First-principles data

- Pb2SeS3 [Pm]: PET-OMat-S (machine-learned potential) E_form -0.28 eV atom⁻¹
- trigonal InBiCl6 [P312]: HSE06+D3 lowest optical-branch frequency at the BZ center (negative for an imaginary mode) 37.08 cm-1
- tetragonal TaTi3C2N2 [I4/mmm]: PET-OMAD-S (machine-learned potential) E_form -1.41 eV atom⁻¹
- rhombohedral CaHfO3 [R3c]: DFT (PBEsol) lowest optical-branch frequency at the BZ center (negative for an imaginary mode) 158.5 cm-1, mean electronic dielectric constant ε∞ 4.355, directionally averaged long-wavelength refractive index 2.087
- hexagonal H [P6_3/mmc], at 4 GPa: sX-LDA lowest optical-branch frequency at the BZ center (negative for an imaginary mode) -286.2 cm-1
- α-SrSiO3, +2.4% isotropic strain within the (001) plane: DFT (r2SCAN) (remark: without LO-TO splitting) highest optical phonon frequency at Γ 1139 cm-1
- BiSb3Te6 [Cm]: r2SCAN+D3(BJ) E_form -0.14 eV atom⁻¹
- cubic V2MoFe [Fm-3m]: r2SCAN-L (remark: doubtful) Fermi velocity averaged over the Fermi surface 2.460 10⁵ m/s
- tetragonal YCoAl5 [P4/mmm]: AM05 N(E) within ~0.2 eV of EF 0.277 states/eV per atom
- monoclinic MgB2O4 [C2/c]: SevenNet-l3i5 (machine-learned potential) E_form -2.52 eV atom⁻¹
- monoclinic CaCdAg4S4 [C2/m]: PET-OMAD-S+D3(BJ) (machine-learned potential) lowest optical-branch frequency at the BZ center (negative for an imaginary mode) 24.14 cm-1
- Zn2LaS3 [P-3m1]: DFT (r2SCAN) E_form -1.15 eV atom⁻¹